{"compound": "the transition state of the gas-phase ligand exchange GaHF2 + SiH4 → GaH2F + SiH3F", "system": "singlet path", "method": "ωB97X-D3(BJ)", "imag. freq. (abs. value) [cm-1]": 312, "Ga···Si separation in the additional bonding contact between the reactants [Å]": 2.80, "Mayer bond order for the additional inter-reactant Ga-Si bond": 0.20, "Hirshfeld charge of the first reactant fragment [e]": -0.04}
{"compound": "activated complex of the gas-phase oxygen transfer RuCl₄ + N₂O → RuOCl₄ + N₂", "system": "on the singlet surface", "method": "ωB97X-D3(BJ)", "remark": "spin-contaminated", "imag. freq. (abs. value) [cm-1]": 774, "Cl···O separation in the additional bonding contact between the reactants [Å]": 4.05, "Mayer bond order for the additional inter-reactant Cl-O bond": 0.12, "Hirshfeld charge of the first reactant fragment [e]": -0.07, "first-reactant net spin population, absolute value": 0.10}
{"compound": "first-order saddle point on the gas-phase protolysis pathway from BH₂Br + H₂ to BH₃ + HBr", "system": "on the singlet surface", "method": "ωB97X-D3(BJ)", "imag. freq. (abs. value) [cm-1]": 640, "B···H separation in the additional bonding contact between the reactants [Å]": 1.50, "Mayer bond order for the additional inter-reactant B-H bond": 0.18, "Hirshfeld charge of the first reactant fragment [e]": -0.10}
{"compound": "transition state of the gas-phase ligand exchange WH2Cp2 + Al(N(CH3)2)3 → WH(N(CH3)2)Cp2 + AlH(N(CH3)2)2", "system": "on the singlet surface", "method": "ωB97X-D3(BJ)", "imag. freq. (abs. value) [cm-1]": 440, "W···Al separation in the additional bonding contact between the reactants [Å]": 3.27, "Mayer bond order for the additional inter-reactant W-Al bond": 0.24, "Hirshfeld charge of the first reactant fragment [e]": 0.36}
{"compound": "gas-phase IrH(CO)₃ + Si₂H₆ → IrH(SiH₃)₂(CO)₃ oxidative addition transition state", "system": "on the singlet surface", "method": "ωB97X-D3(BJ)", "imag. freq. (abs. value) [cm-1]": 177, "Hirshfeld charge of the first reactant fragment [e]": 0.07}
{"compound": "the transition state of the gas-phase ligand exchange MoHCp(CO)3 + Al(CH3)3 → Mo(CH3)Cp(CO)3 + AlH(CH3)2", "system": "singlet path", "method": "ωB97X-D3(BJ)", "imag. freq. (abs. value) [cm-1]": 317, "Mo···Al separation in the additional bonding contact between the reactants [Å]": 3.03, "Mayer bond order for the additional inter-reactant Mo-Al bond": 0.18, "Hirshfeld charge of the first reactant fragment [e]": 0.30}
{"compound": "saddle point for the gas-phase ScBr₃ + Si₂Cl₆ → Sc(SiCl₃)Br₂ + SiBrCl₃ silylation reaction", "system": "on the singlet surface", "method": "ωB97X-D3(BJ)", "imag. freq. (abs. value) [cm-1]": 94, "Sc–Cl bond length for the shorter additional bond between the two reactants [Å]": 2.50, "MBO(Sc–Cl) for the shorter additional inter-reactant bond": 0.54, "r(Sc-Cl) for the longer additional inter-reactant bond [Å]": 2.59, "Sc-Cl Mayer bond index for the longer of the additional bonds between the reactant fragments": 0.41, "Sc···Si separation in the additional bonding contact between the reactants [Å]": 3.13}
{"compound": "first-order saddle point on the gas-phase protolysis pathway from IrCl₃ + N₂H₄ to Ir(NH₂NH)Cl₂ + HCl", "system": "elementary step 1/2, S = 1 spin surface", "method": "ωB97X-D3(BJ)", "imag. freq. (abs. value) [cm-1]": 144, "Cl···H separation in the additional bonding contact between the reactants [Å]": 2.02, "Mayer bond order for the additional inter-reactant Cl-H bond": 0.24, "Hirshfeld charge of the first reactant fragment [e]": -0.47, "net spin population on the first reactant fragment": 1.95}